Computed values

compound	case	theory	remark	mean tilt of the tails from the surface normal [degrees]
pristine RuAl(110)	ordered monolayer of the phosphonic acid C12H27O3P (R-PO(OH)2 → RPO3H* + ½ H2, R = dodecyl), 3.19 molecules per nm², 2 per cell	rev-vdW-DF2	this kind of calculation missed its lab check; r2SCAN+rVV10's magnetism here may be an artefact; such tilts were far too large	57
pristine TiN(100)	ordered monolayer of the thiol C7H8S (R-SH → RS* + ½ H2, R = benzyl), 4.48 molecules per nm², 2 per cell	rev-vdW-DF2	this kind of calculation missed its lab check; such tilts were far too large	18